DFT results

With r2SCAN+U, we obtain for VOF (vanadium(III) oxyfluoride) (space group P4₁2₁2) a calculated energy gap of 1.12 eV.

Calculations on CsCuS (space group Cmcm) with HSE06 yield a calculated energy gap of 2.62 eV.

With HSE06, we obtain for Li₅CuS₃ (space group Imm2) a calculated energy gap of 3.50 eV.

Calculations on Sr12Pd7 (space group P-6) with r²SCAN yield a calculated energy gap of 0.00 eV.

With HSE06, we obtain for MgWO₄ (magnesium wolframate) (space group P6₃mc) a calculated energy gap of 6.65 eV. In experiments on MgWO4 (wolframite, P2/c), the band gap is 4.06 eV (direct, optical absorption).

With HSE06, we obtain for K₄Na₂S₃ (space group Ama2) a calculated energy gap of 3.25 eV.

With r2SCAN+rVV10, we obtain for AgAuTcI₆ (space group R3) a calculated energy gap of 0.61 eV.

Calculations on ordered Hf₀.₅Ti₀.₅F₃ (space group Fm3̄m) with r²SCAN yield a calculated energy gap of 0.46 eV.